According to HSE06, an Y dopant on an Al site adjacent to a Si dopant on an Al site in sapphire (aluminum(III) oxide) (charge 0, spin 1/2, about C3 symmetry, nucleus: Al with 6 O at 1.77 to 2.11 Å, 2.91 Å from the atom with the most spin, mean of 3 alike) (remark: this charge is never the stable one) has an aluminum-27 nuclear quadrupole coupling eQV_zz/h of -8.18 MHz, a η_EFG of 0.46 and an integrated spin magnetization in the atom's Voronoi volume of -0.001 electrons.
At the DD-PBE0 on HSE06 geometries level, a Tc dopant on an Al site in aluminium nitride (AlN) (charge +1, spin 1/2, about Cs symmetry, nucleus: Al with 4 N at 1.87 to 1.91 Å, 3.16 Å from the atom with the most spin, mean of 2 alike) shows an aluminum-27 nuclear quadrupole coupling eQV_zz/h of 3.92 MHz and an integrated spin magnetization in the atom's Voronoi volume of 0.006 electrons.